{"compound": "polar Pca2₁ phase of ZrO2 with 3.12 cat.% Be and compensating vacancies on 1.56% of O sites", "system": "unstressed, one Zr31BeO63 special quasi-random structure, single-domain, long axis labelled 1, positive 3 along the polarization relative to the fluorite parent phase", "method": "DFT-HSE06", "remark": "not checked against measurements", "piezoelectric constant e33 [C/m²]": -2.31, "piezoelectric constant e31 [C/m²]": -1.71, "piezoelectric constant e32 [C/m²]": -2.38, "piezoelectric constant e15 [C/m²]": 0.13, "piezoelectric constant e24 [C/m²]": 0.70}
{"compound": "La- and Nb-codoped o-ZrO2 (Pca2₁), La at 6.25% and Nb at 6.25% of the cation sublattice", "system": "(001) film with εxx = εyy = -2% in the film plane, one quasirandom Zr28La2Nb2O64 supercell, monodomain, index 1 for the long axis, index 3 for the polarization direction relative to fluorite", "method": "DFT-PBEsol", "remark": "not checked against measurements", "piezoelectric constant e33 [C/m²]": -1.17, "piezoelectric constant e31 [C/m²]": -0.89, "piezoelectric constant e32 [C/m²]": -1.74, "piezoelectric constant e15 [C/m²]": -0.04, "piezoelectric constant e24 [C/m²]": 1.06}
{"compound": "Zn and Zr co-doped wurtzite Al0.75Sc0.25N (8.33% and 8.33% of cation sites, respectively)", "system": "σ = 0, monodomain, single SQS configuration, Al28Sc12Zr4Zn4N48", "method": "DFT (LDA)", "remark": "not checked against measurements", "piezoelectric constant e33 [C/m²]": 2.99, "piezoelectric constant e31 [C/m²]": -0.80, "piezoelectric constant e15 [C/m²]": -0.30, "piezoelectric constant e31,f of a clamped film [C/m²]": -3.07}
{"compound": "wurtzite GaN with Mg on 2.08% of the cation sites and O on 2.08% of the anion sites", "system": "stress-free, one quasi-random Ga47MgN47O cell, single domain", "method": "r2SCAN+rVV10", "remark": "not checked against measurements", "piezoelectric constant e33 [C/m²]": 0.81, "piezoelectric constant e31 [C/m²]": -0.45, "piezoelectric constant e15 [C/m²]": -0.32, "piezoelectric constant e31,f of a clamped film [C/m²]": -0.65}
{"compound": "Sr and Hf co-doped wurtzite AlN (25% and 25% of cation sites, respectively)", "system": "σ = 0, monodomain, single SQS configuration, Al24Sr12Hf12N48", "method": "DFT-HSE06", "remark": "not checked against measurements", "piezoelectric constant e33 [C/m²]": 1.66, "piezoelectric constant e31 [C/m²]": -0.41, "piezoelectric constant e15 [C/m²]": -0.29, "piezoelectric constant e31,f of a clamped film [C/m²]": -1.46}
{"compound": "wz-GaN with a cation-site B concentration of 4.17%", "system": "film orientation (0001), -2% biaxial strain, single quasi-random Ga46B2N48 supercell, mono-domain", "method": "DFT-r2SCAN", "remark": "not checked against measurements", "piezoelectric constant e33 [C/m²]": 0.44, "piezoelectric constant e31 [C/m²]": -0.59, "piezoelectric constant e15 [C/m²]": -0.37, "piezoelectric constant e31,f of a clamped film [C/m²]": -0.69}
{"compound": "wz-Ga0.75Sc0.25N with a cation-site In concentration of 4.17%", "system": "σ = 0, monodomain, single SQS configuration, Ga34Sc12In2N48", "method": "r2SCAN+rVV10", "remark": "not checked against measurements", "piezoelectric constant e33 [C/m²]": 1.52, "piezoelectric constant e31 [C/m²]": -0.53, "piezoelectric constant e15 [C/m²]": -0.29, "piezoelectric constant e31,f of a clamped film [C/m²]": -1.22}
{"compound": "polar Pca2₁ phase of HfO2 with 6.25 cat.% Sr and compensating vacancies on 3.12% of O sites", "system": "unstressed, one Hf30Sr2O62 special quasi-random structure, single-domain, long axis labelled 1, positive 3 along the polarization relative to the fluorite parent phase", "method": "DFT-r2SCAN", "remark": "not checked against measurements", "piezoelectric constant e33 [C/m²]": -1.26, "piezoelectric constant e31 [C/m²]": -1.58, "piezoelectric constant e32 [C/m²]": -1.65, "piezoelectric constant e15 [C/m²]": -0.39, "piezoelectric constant e24 [C/m²]": 0.44}